- ZnAu₂Sr₂Si₅ (Amm2, No. 38), under uniaxial strain of -1% in the [100] direction: DFT (r2SCAN) average volume per atom 19.6 Å^3/atom
- In₆P₃Sb₂As (C2/m, No. 12): HISS+SOC electronic density of states near the Fermi level (within about 0.4 eV) 0.340 states/eV per atom, energy relative to the composition-weighted average of In₂PSb and In₂PAs in their C2/m forms 6.973 meV per atom